Computed values

- gaseous Pt(OH)(dmap), name: (1-dimethylamino-2-propoxo)(hydroxo)platinum: G0W0@ωB97X-D3(BJ)//ωB97X-D3(BJ) (remark: not checked against measurements) ionisation energy of occupied level 19, counted from the highest, degenerate levels grouped 17.5 eV, ionisation energy of occupied level 20, counted from the highest, degenerate levels grouped 19.3 eV, ionisation energy of occupied level 21, counted from the highest, degenerate levels grouped 21.0 eV, ionisation energy of occupied level 22, counted from the highest, degenerate levels grouped 23.1 eV, ionisation energy of occupied level 23, counted from the highest, degenerate levels grouped 23.9 eV, ionisation energy of occupied level 24, counted from the highest, degenerate levels grouped 24.5 eV